compound & space group & functional & theoretical band gap [eV] \\
\hline
CdGa2SiO6 & P-6m2 & rev-vdW-DF2 & 0.0 \\